Calculated properties

Crystal & Case & Theory & Remark & Lower estimate of log10 of the relative uptake rate, Mo(110) vs. SiO$_2$, at T = 150 °C & Lower estimate of log10 of the relative uptake rate, Mo(110) vs. SiO$_2$, at T = 250 °C & Lower estimate of log10 of the relative uptake rate, Mo(110) vs. SiO$_2$, at T = 350 °C & Upper limit of the common logarithm of the uptake rate on Mo(110) divided by that on SiO$_2$, 150 °C & Upper limit of the common logarithm of the uptake rate on Mo(110) divided by that on SiO$_2$, 250 °C & Upper limit of the common logarithm of the uptake rate on Mo(110) divided by that on SiO$_2$, 350 °C \\
\hline
clean Mo(110) vs. amorphous SiO$_2$ with 4.1 OH/nm² & initial uptake of tricarbonyl(cycloheptatriene)molybdenum after the inhibitor 3-hexyne (100 Pa; a layer with a one-molecule gap in each cell wherever it stays), precursor supplied at 10 Pa & transition-state theory on rev-vdW-DF2//r²SCAN+rVV10 (no better than guessing on published processes) & this method missed its lab check on sticking probabilities; first steps on ideal surfaces, not a film's selectivity; one patch of a glass that a learned potential made; the limits are for a further step that takes 1 s or no time; the slab has a lower form; this approach missed its lab check on selectivity; uptake on Mo(110) is rough; uptake on SiO2 may be too low & 5.8 & 5.8 & 5.5 & 7.6 & 9.6 & 10.7 \\